polar orthorhombic (Pca21) ZrO2 with Mg on 3.12% of the cation sites and compensating vacancies on 1.56% of the O sites, clamped to the polar phase's (001) plane at -2% biaxial strain, in its own lowest orientation, one quasi-random Zr31MgO63 cell by r2SCAN+rVV10 (remark: not checked against measurements) -> energy relative to the polar Pca21 film -24.5 meV per formula unit
monoclinic P21/c ZrO2 with 6.25% cation-site Y doping and 1.56% of O sites vacant for charge compensation, polar-phase (001) in-plane lattice, ε∥ = +3%, this phase in its lowest-energy epitaxial orientation, single quasirandom Zr30Y2O63 supercell by PBEsol (remark: not checked against measurements) -> energy relative to the polar Pca21 film -104.8 meV per formula unit
tetragonal (P42/nmc) HfO2 with Si on 6.25% of the cation sites, clamped to the polar phase's (111) plane at -1% biaxial strain, in its own lowest orientation, one quasi-random Hf30Si2O64 cell by LDA (remark: the same calculation in r2SCAN+rVV10 missed its lab check; the tetragonal cell is distorted, and is tetragonal only on average) -> energy relative to the polar Pca21 film -28.9 meV per formula unit
Pca2₁ HfO2 with 6.25% Ce on the cation sites, polar-phase (111) in-plane lattice, ε∥ = 0%, this phase in its lowest-energy epitaxial orientation, single quasirandom Hf30Ce2O64 supercell by HSE06 on r2SCAN+rVV10 geometries (remark: not checked against measurements) -> energy relative to the polar Pca21 film 0.0 meV per formula unit
t-phase HfO2 (P42/nmc) with 6.25% Al (cation-site basis) and 1.56% compensating O vacancies (O-site basis), polar-phase (001) in-plane lattice, ε∥ = +1%, this phase in its lowest-energy epitaxial orientation, single quasirandom Hf30Al2O63 supercell by LDA (remark: the same calculation in r2SCAN+rVV10 missed its lab check; the tetragonal cell is distorted, and is tetragonal only on average) -> energy relative to the polar Pca21 film 23.3 meV per formula unit
tetragonal (P42/nmc) ZrO2 with Ba on 3.12% of the cation sites and compensating vacancies on 1.56% of the O sites, clamped to the polar phase's (111) plane at -3% biaxial strain, in its own lowest orientation, one quasi-random Zr31BaO63 cell by r2SCAN+rVV10 (remark: this method missed its lab check; the tetragonal cell is distorted, and is tetragonal only on average) -> energy relative to the polar Pca21 film -38.0 meV per formula unit
antipolar orthorhombic (Pbca) HfO2 with Sr on 3.12% of the cation sites and compensating vacancies on 1.56% of the O sites, clamped to the polar phase's (001) plane at -2% biaxial strain, in its own lowest orientation, one quasi-random Hf31SrO63 cell by LDA (remark: not checked against measurements) -> energy relative to the polar Pca21 film -48.4 meV per formula unit
Pca2₁ Hf0.5Zr0.5O2 with 6.25% Ce on the cation sites, polar-phase (001) in-plane lattice, ε∥ = +2%, this phase in its lowest-energy epitaxial orientation, single quasirandom Hf15Zr15Ce2O64 supercell by HSE06 on r2SCAN+rVV10 geometries (remark: not checked against measurements) -> energy relative to the polar Pca21 film -11.6 meV per formula unit
Hf0.5Zr0.5O2:Y (Pca2₁, 6.25% cation-site substitution, 1.56% of O sites vacant for charge balance), polar-phase (111) in-plane lattice, ε∥ = -2%, this phase in its lowest-energy epitaxial orientation, single quasirandom Hf15Zr15Y2O63 supercell by r2SCAN (remark: not checked against measurements) -> energy relative to the polar Pca21 film -0.6 meV per formula unit
orthorhombic Hf0.5Zr0.5O2 (space group Pbca, antipolar), polar-phase (001) in-plane lattice, ε∥ = 0%, this phase in its lowest-energy epitaxial orientation, single quasirandom Hf16Zr16O64 supercell by LDA (remark: not checked against measurements) -> energy relative to the polar Pca21 film -15.4 meV per formula unit
antipolar orthorhombic (Pbca) Hf0.5Zr0.5O2 with Mg on 3.12% of the cation sites and compensating vacancies on 1.56% of the O sites, clamped to the polar phase's (111) plane at -2% biaxial strain, in its own lowest orientation, one quasi-random Zr16Hf15MgO63 cell by r2SCAN+rVV10 (remark: not checked against measurements) -> energy relative to the polar Pca21 film -20.4 meV per formula unit
polar orthorhombic (Pca21) ZrO2 with Ca on 3.12% of the cation sites and compensating vacancies on 1.56% of the O sites, clamped to the polar phase's (111) plane at +1% biaxial strain, in its own lowest orientation, one quasi-random Zr31CaO63 cell by HSE06 on r2SCAN+rVV10 geometries (remark: not checked against measurements) -> energy relative to the polar Pca21 film 0.0 meV per formula unit
tetragonal (P42/nmc) Hf0.5Zr0.5O2 with Si on 6.25% of the cation sites, clamped to the polar phase's (111) plane at -1% biaxial strain, in its own lowest orientation, one quasi-random Hf15Zr15Si2O64 cell by r2SCAN (remark: the same calculation in r2SCAN+rVV10 missed its lab check; the tetragonal cell is distorted, and is tetragonal only on average) -> energy relative to the polar Pca21 film -38.9 meV per formula unit
strontium-doped ZrO2, antipolar orthorhombic phase (Pbca), 3.12% of cation sites doped, 1.56% of oxygen sites vacant as compensation, polar-phase (001) in-plane lattice, ε∥ = -3%, this phase in its lowest-energy epitaxial orientation, single quasirandom Zr31SrO63 supercell by LDA (remark: not checked against measurements) -> energy relative to the polar Pca21 film -83.7 meV per formula unit
t-phase Hf0.5Zr0.5O2 (P42/nmc) with 6.25% Al (cation-site basis) and 1.56% compensating O vacancies (O-site basis), polar-phase (111) in-plane lattice, ε∥ = -1%, this phase in its lowest-energy epitaxial orientation, single quasirandom Hf15Zr15Al2O63 supercell by PBEsol (remark: the same calculation in r2SCAN+rVV10 missed its lab check; the tetragonal cell is distorted, and is tetragonal only on average) -> energy relative to the polar Pca21 film 3.7 meV per formula unit
t-phase ZrO2 (P42/nmc) with 6.25% Gd (cation-site basis) and 1.56% compensating O vacancies (O-site basis), polar-phase (001) in-plane lattice, ε∥ = +1%, this phase in its lowest-energy epitaxial orientation, single quasirandom Zr30Gd2O63 supercell by r2SCAN (remark: the same calculation in r2SCAN+rVV10 missed its lab check; the tetragonal cell has distorted in this method) -> energy relative to the polar Pca21 film 12.8 meV per formula unit
scandium-doped ZrO2, antipolar orthorhombic phase (Pbca), 6.25% of cation sites doped, 1.56% of oxygen sites vacant as compensation, polar-phase (001) in-plane lattice, ε∥ = -2%, this phase in its lowest-energy epitaxial orientation, single quasirandom Zr30Sc2O63 supercell by r2SCAN+rVV10 (remark: not checked against measurements) -> energy relative to the polar Pca21 film -41.4 meV per formula unit
tetragonal (P42/nmc) ZrO2 with Al on 6.25% of the cation sites and compensating vacancies on 1.56% of the O sites, clamped to the polar phase's (001) plane at -2% biaxial strain, in its own lowest orientation, one quasi-random Zr30Al2O63 cell by LDA (remark: the same calculation in r2SCAN+rVV10 missed its lab check) -> energy relative to the polar Pca21 film -25.7 meV per formula unit
monoclinic P21/c Hf0.5Zr0.5O2 with 3.12% cation-site Ca doping and 1.56% of O sites vacant for charge compensation, polar-phase (111) in-plane lattice, ε∥ = -1%, this phase in its lowest-energy epitaxial orientation, single quasirandom Zr16Hf15CaO63 supercell by HSE06 on r2SCAN+rVV10 geometries (remark: not checked against measurements; the monoclinic phase is strongly distorted) -> energy relative to the polar Pca21 film 6.3 meV per formula unit
tetragonal (P42/nmc) ZrO2, clamped to the polar phase's (111) plane at +2% biaxial strain, in its own lowest orientation by PBEsol (remark: the same calculation in r2SCAN+rVV10 missed its lab check) -> energy relative to the polar Pca21 film 19.9 meV per formula unit
calcium-doped HfO2, antipolar orthorhombic phase (Pbca), 3.12% of cation sites doped, 1.56% of oxygen sites vacant as compensation, polar-phase (111) in-plane lattice, ε∥ = 0%, this phase in its lowest-energy epitaxial orientation, single quasirandom Hf31CaO63 supercell by PBEsol (remark: not checked against measurements) -> energy relative to the polar Pca21 film -13.9 meV per formula unit
monoclinic P21/c HfO2 with 3.12% cation-site Mg doping and 1.56% of O sites vacant for charge compensation, polar-phase (001) in-plane lattice, ε∥ = +3%, this phase in its lowest-energy epitaxial orientation, single quasirandom Hf31MgO63 supercell by r2SCAN+rVV10 (remark: not checked against measurements) -> energy relative to the polar Pca21 film -110.9 meV per formula unit
orthorhombic HfO2 (space group Pbca, antipolar), coherent with the (111) plane of the polar phase at -2% biaxial strain, in its own most stable orientation by HSE06 on r2SCAN+rVV10 geometries (remark: not checked against measurements) -> energy relative to the polar Pca21 film -21.4 meV per formula unit
monoclinic P21/c phase of HfO2 with 1.56% uncompensated vacancies on the O sublattice, constrained to polar-phase (111) (ε_biaxial = +2%), own most stable orientation, Hf32O63 per cell by r2SCAN (remark: not checked against measurements) -> energy relative to the polar Pca21 film -14.9 meV per formula unit
Ce-doped antipolar orthorhombic Pbca ZrO2 with 6.25% of the cation sites occupied by Ce, polar-phase (001) in-plane lattice, ε∥ = +1%, this phase in its lowest-energy epitaxial orientation, single quasirandom Zr30Ce2O64 supercell by r2SCAN (remark: not checked against measurements) -> energy relative to the polar Pca21 film -6.0 meV per formula unit
Ge-substituted Hf0.5Zr0.5O2 with the tetragonal P42/nmc structure and an Ge cation fraction of 6.25%, polar-phase (001) in-plane lattice, ε∥ = +2%, this phase in its lowest-energy epitaxial orientation, single quasirandom Hf15Zr15Ge2O64 supercell by LDA (remark: the same calculation in r2SCAN+rVV10 missed its lab check; the tetragonal cell is distorted, and is tetragonal only on average) -> energy relative to the polar Pca21 film -7.3 meV per formula unit
Pca2₁ ZrO2 with 6.25% Si on the cation sites, polar-phase (001) in-plane lattice, ε∥ = -3%, this phase in its lowest-energy epitaxial orientation, single quasirandom Zr30Si2O64 supercell by PBEsol (remark: not checked against measurements) -> energy relative to the polar Pca21 film -31.5 meV per formula unit
Ti-doped Pbcn HfO2 (6.25 cat.% Ti), polar-phase (001) in-plane lattice, ε∥ = -3%, this phase in its lowest-energy epitaxial orientation, single quasirandom Hf30Ti2O64 supercell by PBEsol (remark: not checked against measurements) -> energy relative to the polar Pca21 film -25.5 meV per formula unit
HfO2:Ba (Pca2₁, 3.12% cation-site substitution, 1.56% of O sites vacant for charge balance), polar-phase (111) in-plane lattice, ε∥ = +3%, this phase in its lowest-energy epitaxial orientation, single quasirandom Hf31BaO63 supercell by r2SCAN+rVV10 (remark: not checked against measurements) -> energy relative to the polar Pca21 film 0.0 meV per formula unit
monoclinic P21/c Hf0.5Zr0.5O2 with 6.25% cation-site Sc doping and 1.56% of O sites vacant for charge compensation, polar-phase (111) in-plane lattice, ε∥ = +1%, this phase in its lowest-energy epitaxial orientation, single quasirandom Hf15Zr15Sc2O63 supercell by PBEsol (remark: not checked against measurements) -> energy relative to the polar Pca21 film 20.8 meV per formula unit
polar orthorhombic (Pca21) ZrO2 with Ge on 6.25% of the cation sites, clamped to the polar phase's (001) plane at -3% biaxial strain, in its own lowest orientation, one quasi-random Zr30Ge2O64 cell by LDA (remark: not checked against measurements) -> energy relative to the polar Pca21 film -55.5 meV per formula unit